{"formula": "InRh₂Mg", "sg": "P4/mmm, tetragonal", "xc": "r²SCAN", "ΔHf [eV/atom]": -0.59}
{"formula": "Li2Nd2Si3", "sg": "Cmcm", "xc": "r²SCAN", "rigidity modulus [GPa]": 54.6, "tensile modulus [GPa]": 130, "Poisson ratio": 0.19, "ρ [g cm⁻³]": 4.60, "incompressibility K [GPa]": 70.3, "universal anisotropy index A^U": 0.22}